{"formula": "CH₃N(CH)CH on Ni(111)", "xc": "rev-vdW-DF2", "remark": "this method missed its lab check", "formation energy referenced to gas-phase CH₄, NH₃ and H₂ [eV]": 3.36}
{"formula": "Mo(110)–amorphous Al₂O₃–Mo(110) junction with O added at an areal density of 6.2 nm⁻²", "case": "Mo atom (bonded to 1 O at 2.14 Å, 8 Mo at 2.64 to 3.17 Å and 1 Nb at 3.13 Å; bonded to the added Nb; in the electrode's outer plane) at Nb on Al's site (2.1 Å into the amorphous Al2O3 from the electrode's outer plane) in a stack", "xc": "r2SCAN ΔSCF", "remark": "atoms' shifts narrowly missed their lab check; one small model of the interface; the stack has a lower, rebuilt form", "Mo 3d chemical shift relative to the same atom in the absence of the defect [eV]": -0.12}
{"formula": "hafnium nitride", "sg": "No. 225", "case": "randomly distributed substitutional W on Hf sites, Hf-site fraction 6%, overall site fraction 2.9/100", "xc": "r2SCAN on PBEsol geometries", "density of states at the Fermi level [states/(eV atom)]": 0.28}
{"formula": "Si3N4 on Si(001)", "case": "interstitial H (charge +1; 1.5 Å into the amorphous Si3N4 from the interface; nearest its centre are H at 0.0 Å, N at 1.0 Å and Si at 2.3 Å) in a stack", "xc": "PBEsol on HSE06 geometries", "remark": "atoms' shifts narrowly missed their lab check; one small model of the interface", "defect-induced N 1s BE shift in the initial-state approximation (one atom, 3.4 Å from the defect center) [eV]": 0.49, "defect-induced N 1s BE shift in the initial-state approximation (one atom, 3.5 Å from the defect center) [eV]": 0.60, "defect-induced Si 2p BE shift in the initial-state approximation (one atom, 3.5 Å from the defect center) [eV]": 0.29}
{"formula": "gaseous IrCl2Br", "case": "name: bromodichloroiridium", "xc": "ωB97X-D3(BJ)", "zero-point vibrational energy (ZPVE) [eV]": 0.089}
{"formula": "clean Si0.75Ge0.25(001)-2×1", "case": "band of the rock of SiH2 bonded to two Si (mixed with the motion of the slab's own bonds; torsion of SiH2 bonded to Si; the lower in wavenumber of 2 such; one mode per cell) at the reacting site after the step Si2H6(g) → Si2H5* + H* (at the two atoms of one dimer (bare Si and bare Si)), computational cell 2.4 nm² in area", "xc": "r2SCAN+rVV10", "remark": "not checked against measurements; this method's intensities are noisy on Si and Ge, and weak ones by twofold or more; the product may have lower forms; less sure, as it couples to atoms that were held", "IR intensity per cell with the field normal to the surface [km/mol]": 1.3}
{"formula": "gas-phase formation of NbHF₄ and BH₂F from NbF₅ and BH₃ via ligand exchange", "xc": "ωB97M-V//ωB97X-D3(BJ)", "remark": "not checked against measurements", "298 K reaction enthalpy [kJ mol⁻¹]": 9.1, "ΔGr at 1 bar and 100 °C [kJ mol⁻¹]": 0.1, "ΔGr at 1 bar and 200 °C [kJ mol⁻¹]": -2.4, "ΔGr at 1 bar and 300 °C [kJ mol⁻¹]": -4.7, "ΔGr at 1 bar and 400 °C [kJ mol⁻¹]": -7.0}
{"formula": "HCOOH* dissociation to COOH* + H* on O/Ru(0001) with 11.8 O atoms/nm²", "case": "slab area 1.02 × 10⁻¹⁴ cm² per cell", "xc": "harmonic transition-state theory on rev-vdW-DF2", "remark": "this method missed its lab check on clean surfaces' barriers", "log10 kf(200 °C) in s⁻¹": 0.4, "log10 kf(300 °C) in s⁻¹": 2.4, "log10 kf(400 °C) in s⁻¹": 3.7, "log10 of the reverse rate coefficient in s⁻¹ per surface site at 300 °C, for unit coverages of the reacting species": 5.5, "log10(sr) at 300 °C, with sr the reactive sticking coefficient without blocking by the layer": -9.2}
{"formula": "gas-phase ion-pair formation e⁻ + TaCl4(OMe) → TaCl3(OMe)⁺ + Cl⁻ + e⁻", "xc": "r2SCAN-D4//ωB97X-D3(BJ)", "remark": "not checked against measurements", "thermochemical reaction threshold ΔE(0 K) [eV]": 6.78}
{"formula": "gas-phase dissociation InCl2(OSiH3)⁺ → InCl2 + SiH3O⁺ (rearranged)", "xc": "ωB97M-V//ωB97X-D3(BJ)", "remark": "not checked against measurements; the ion is at best metastable", "ΔE of dissociation at 0 K [eV]": -0.25}
{"formula": "substitutional Cl on the O site in amorphous In-Zn-O (In:Zn = 2:1)", "case": "site: O, original coordination: 4 In (2.05, 2.10, 2.20, 2.34 Å)", "xc": "HISS", "remark": "a learned potential made the glass; not checked against measurements; one site in one model; includes a lasting rearrangement of the glass", "(+/−) defect level below the bottom of the conduction band [eV]": -1.43}
{"formula": "alpha-Ga2O3", "sg": "R-3c", "case": "Ti on Ga's site, charge +1, no free-carrier scattering, 1e20 defects/cm³", "xc": "r2SCAN + T-matrix and Boltzmann transport", "remark": "this method missed its lab check on dopants that give free carriers", "average phonon-defect scattering rate at 1.5 THz due to the mass difference only [ns⁻¹]": 0.023, "average phonon-defect scattering rate at 2 THz due to the mass difference only [ns⁻¹]": 0.079, "average phonon-defect scattering rate at 3 THz due to the mass difference only [ns⁻¹]": 0.51, "average phonon-defect scattering rate at 4 THz due to the mass difference only [ns⁻¹]": 3.0, "average phonon-defect scattering rate at 6 THz due to the mass difference only [ns⁻¹]": 10, "average phonon-defect scattering rate at 8 THz due to the mass difference only [ns⁻¹]": 15}
{"formula": "H-terminated GaN(0001)-(2×2) with N adatoms", "case": "reaction GaCl3(g) + H* → GaCl2* + HCl(g) (exchange with a surface group; the molecule's Cl atom bonds to the surface group's H atom, and the rest of the molecule stays on the surface) at a surface N adatom, slab model with a 1.05 nm² lateral cell", "xc": "ωB97M-V//r2SCAN+rVV10", "remark": "not checked against measurements", "reactant adsorption energy (negative if bound) [eV]": -3.49, "overall reaction energy, from separated reactants to separated products [eV]": 0.37, "reaction energy to the adsorbed product state, referenced to the separated reactants, before desorption [eV]": -0.06, "desorption energy of the gas-phase product [eV]": 0.43}
{"formula": "an O vacancy near the interface of HfSiO4 on Si(001)", "case": "0.4 Å into the amorphous HfSiO4 from interface 1, the upper (001) face of Si against HfSiO4, at a site bonded to 1 Hf + 1 Si, Fermi level at the VBM of Si, against O2 molecules", "xc": "HSE", "remark": "one site in one model; not checked against measurements", "ΔEf, charge state +1 [eV]": 4.84, "ΔEf, charge state 0 [eV]": 4.80}
{"formula": "TiO₂ (brookite, 2 Ce in place of Ti per 8 f.u. cell)", "case": "single quasirandom configuration, fully relaxed at zero pressure", "xc": "LDA", "remark": "the same calculation in r2SCAN+rVV10 missed its lab check; the rutile cell is partly reconstructed; these methods wrongly put other TiO2 phases below rutile; the brookite cell's phonons weren't tested", "total energy with respect to the rutile phase [meV per formula unit]": -31.8}
{"formula": "clean TiN(100) surface", "case": "C atom (bonded to 3 H and Si; one of 3 alike) of intact adsorbed SiMe3(NMe2), coverage = 0.86/nm2", "xc": "PBEsol ΔSCF on r2SCAN+rVV10 geometries", "remark": "not checked against measurements; the hole is probably overscreened in this small cell", "C 1s BE shift from C attached to 3 H and one Si in TMSDMA vapor, after addition of the adsorbate-free substrate's work function [eV]": -1.30}
{"formula": "gas-phase reaction Mo(NtBu)2F2 → Mo(NtBu)2F + F", "xc": "a collision-limit estimate on r2SCAN-D4//PBE0-D3(BJ)", "remark": "not checked against measurements", "log10 of the upper-bound first-order rate constant (s⁻¹) in the high-pressure limit at 200 °C": -41.9, "log10 of the upper-bound first-order rate constant (s⁻¹) in the high-pressure limit at 300 °C": -31.5, "log10 of the upper-bound first-order rate constant (s⁻¹) in the high-pressure limit at 400 °C": -24.1}
{"formula": "interface model of monoclinic HfO₂(001) on a-SiO₂", "case": "O atom (bonded to 2 Si at 1.63 Å with an angle of 135°; 4.8 Å from the defect's centre; 4.0 Å into the amorphous SiO2 from the interface) at an O vacancy (charge 0; 3.5 Å into the amorphous SiO2 from the interface) in a stack", "xc": "HSE06 ΔSCF", "remark": "atoms' shifts narrowly missed their lab check; one small model of the interface; includes this model's interface dipole", "shift in the oxygen 1s binding energy from its average in the interior of the monoclinic HfO₂ in the structure without the defect [eV]": 1.76}
{"formula": "tetragonal (P42/nmc) Hf0.5Zr0.5O2 with La on 6.25% of the cation sites and compensating vacancies on 1.56% of the O sites", "case": "clamped to the polar phase's (111) plane at -3% biaxial strain, in its own lowest orientation, one quasi-random Hf15Zr15La2O63 cell", "xc": "GGA-PBEsol", "remark": "the same calculation in r2SCAN+rVV10 missed its lab check; the tetragonal cell is distorted, and is tetragonal only on average", "energy referenced to the polar Pca21 film [meV per formula unit]": -55.7}
{"formula": "MoSi2", "sg": "I4/mmm", "case": "C11b structure, under a constant hydrostatic pressure of 8 GPa, in shear on (110) along [1-11], other stresses relaxed, stress and strain counted from the hydrostatic state", "xc": "RPBE", "remark": "not checked against measurements", "ideal shear strength τ_max (first peak of true stress vs. strain) [GPa]": 30.3, "engineering shear strain at peak shear stress [%]": 24.5}
{"formula": "polar orthorhombic HfO₂ (space group 29) with a cation-site Si fraction of 6.25%", "case": "(001) film, biaxial strain ε = -2%, one quasi-random cation arrangement in a Hf₃₀Si₂O₆₄ cell", "xc": "LDA", "remark": "not checked against measurements", "a-axis length [Å]": 5.103, "unit-cell edge b [Å]": 4.849, "unit-cell edge c [Å]": 5.043}
{"formula": "a-In–Ga–Zn–O with cation ratio In:Ga:Zn = 3:1:1", "case": "Ga atom (bonded to 4 O; 3.87 Å from the defect) at interstitial H (charge -1; as H on metal; nearest metals In at 1.8 Å, In at 2.2 Å, Ga at 2.9 Å, In at 3.0 Å and Zn at 3.7 Å)", "xc": "LAK on r2SCAN geometries", "remark": "such values missed their lab check; a learned potential made the glass; usually not the lowest form at this charge; includes a lasting rearrangement of the glass", "C_Q (e²qQ/h) of ⁷¹Ga [MHz]": -18.0}
{"formula": "gas-phase reaction SnBr4 → SnBr3 + Br", "xc": "PBE0-D3(BJ)", "bond dissociation enthalpy (BDE) at 298 K [kJ mol⁻¹]": 282.1, "reaction entropy at a temperature of 298 K and a pressure of 1 bar [J/(mol K)]": 152}
{"formula": "InGaZnO₄ (amorphous, low density, 5.53 g/cm³)", "case": "Ga atom (neighbours O at 1.81, 1.82 and 1.83 Å; H at 1.73 Å; nearest metal Zn at 3.15 Å; 1.73 Å from the defect) at an O vacancy holding two H (charge +1; as two H on metals; the missing O was bonded to 1 Ga and 2 Zn; nearest metals Zn at 1.8 Å, Ga at 2.2 Å, Zn at 2.5 Å, Zn at 3.3 Å and Ga at 3.7 Å)", "xc": "LAK on r2SCAN geometries", "remark": "a learned potential made the glass; the structure isn't a minimum in HSE06; this form is never the stable one in HSE06", "s-like net spin within the atom's PAW radius [electrons]": -0.002, "np↑ − np↓ within the atomic PAW sphere [electrons]": 0.009, "d-orbital spin population in the atom's PAW sphere [electrons]": 0.011}